crystal	symmetry	method	electron effective mass [m_e]
K2CuCdF6	P4/mmm	r2SCAN	20.00
SrPdO3	Pnma, #62	r2SCAN	1.90
K3Dy2TmSe6	C2/m, #12	r2SCAN+rVV10	0.51
AgRhGeS4	Imma, #74	r2SCAN	0.55
C4H8ClN5	P-1, #2	r2SCAN+rVV10	2.80
Sr2VN3	Cmcm, #63	r2SCAN	0.55
Ba3PbZr2O9	P-3m1, #164	r2SCAN	0.75
Rb2Sc2NpSe6	C2/m, #12	r2SCAN+rVV10	4.70
Tl4SiS4	Cc, #9	r2SCAN+rVV10	0.79
K2NaVI6	R-3, #148	r2SCAN+U+rVV10	6.20
NaLiCuH3	P21/m, #11	r2SCAN	0.60
BaLaAgS3	Pnma, #62	r2SCAN+rVV10	1.10